Computed values

Task: estimate the HSE06-D3(BJ)//r²SCAN+rVV10 result for the reaction O-GaMe2* + NH2 → O-GaMe(CH2)* + NH3 (hydrogen abstraction by a radical; following O-H* + GaMe3 → O-GaMe2* + CH4; the grafted Ga is bonded to one O and one OH of the surface) on α-cristobalite SiO2(101) with 4.9 single silanols per nm² (1.63 nm² cell) (remark: not checked against measurements; a lower path may exist; depends by tenths of an eV on whether the radical is hydrogen-bonded; depends on whether the radical takes a hydrogen bond).
Answer: E(TS) − E(adsorbed reactants) 0.68 eV, transition-state energy relative to the separated reactants 0.15 eV, activation barrier for the reverse reaction, starting from the adsorbed products 1.11 eV and effective activation barrier E_eff (maximum height of any state above any preceding state, desorption included) 0.68 eV

Q: What does rev-vdW-DF2//r²SCAN+rVV10 give for the reaction SiHCl* → Si* + HCl(g) (elimination from an adsorbed fragment; the group's Cl leaves with one of its own H atoms) bridging the two atoms of one dimer (Si and Si) on otherwise clean Si(001)-(2×1) surface (periodic surface cell, 2.36 nm²) (remark: not checked against measurements; its electronic state is in doubt; the path was followed in a higher electronic state; the products lie above the transition state; the saddle covers only part of the step)?
A: The activation energy is 0.71 eV.